First-principles data

| Formula | Symmetry | Theory | Remark | Highest phonon wavenumber at q = 0 (without LO–TO splitting) [cm^-1] |
|---|---|---|---|---|
| rhombohedral La-Ni-Ga compound LaNi2Ga | R-3m, #166 | SevenNet-l3i5 (machine-learned potential) | without LO-TO splitting | 230 |
| monoclinic zirconium titanium telluride (ZrTi2Te4) | C2/m, #12 | PET-MAD-S 1.6 (machine-learned potential) | without LO-TO splitting | 260 |
| tetragonal BeGeN2 | I-42d, #122 | DFT (PBEsol) | without LO-TO splitting | 761 |
| hexagonal Sc-Ru-Co-Sn compound Sc3RuCo2Sn3 | P-62m, #189 | DFT (PBEsol) | without LO-TO splitting | 270 |
| monoclinic In4AlAs3Sb2 | Cm, #8 | DFT (PBEsol) | without LO-TO splitting | 327 |
| CuGaAl | P4/nmm | DFT (PBEsol) | without LO-TO splitting | 311 |
| Sc3GeN | P4/mbm | PET-MAD-S 1.6 (machine-learned potential) | without LO-TO splitting | 527 |
| Cr2NiB2 | Immm | DFT (PBEsol) | without LO-TO splitting | 842 |
| tetragonal Ta-Pt compound TaPt2 | I4/mmm, #139 | PET-MAD-S 1.6 (machine-learned potential) | without LO-TO splitting | 183 |
| tetragonal Rb2CdF2Cl2 | I4/mmm, #139 | DFT (PBEsol) | without LO-TO splitting | 311 |
| cubic Mg-Sc-Rh-Pd compound MgScRhPd | F-43m, #216 | DFT (PBEsol) | without LO-TO splitting | 294 |
| monoclinic Pd2TeSe2S | P21, #4 | DFT (PBEsol) | without LO-TO splitting | 341 |
| monoclinic Cd4HgS4Se | Cm, #8 | PET-MAD-S 1.6+D3(BJ) (machine-learned potential) | without LO-TO splitting | 292 |
| Mg5Ag4Zn | P4/mmm | PET-OMat-S (machine-learned potential) | without LO-TO splitting | 235 |
| rhombohedral Au-Ag-Sn compound Au6AgSn8 | R-3, #148 | DFT (PBEsol) | without LO-TO splitting | 154 |
| trigonal Y3As2Bi | P-3m1, #164 | DFT (PBEsol) | without LO-TO splitting | 200 |
| monoclinic Zn2SiF8 | C2/m, #12 | DFT (PBEsol) | without LO-TO splitting | 703 |
| trigonal strontium tin telluride (SrSn2Te3) | P-3m1, #164 | PET-OMat-S (machine-learned potential) | without LO-TO splitting | 133 |
| trigonal Hf2CN4 | P-3m1, #164 | SevenNet-0 (machine-learned potential) | without LO-TO splitting | 2069 |
| monoclinic scandium chromium fluoride (Sc2CrF8) | C2/m, #12 | PET-OMat-S (machine-learned potential) | without LO-TO splitting | 582 |
| tetragonal Pd-Au-Sn compound Pd4Au3Sn | I4/mmm, #139 | PET-OMAD-S (machine-learned potential) | without LO-TO splitting | 193 |
| rhombohedral KBiSTe | R3m, #160 | PET-OMAD-S (machine-learned potential) | without LO-TO splitting | 205 |
| tetragonal Nb-Ag compound Nb3Ag2 | I4/mmm, #139 | DFT (PBEsol) | without LO-TO splitting | 248 |
| tetragonal Y2Sc2CSb2 | I4/mmm, #139 | DFT (PBEsol) | without LO-TO splitting | 506 |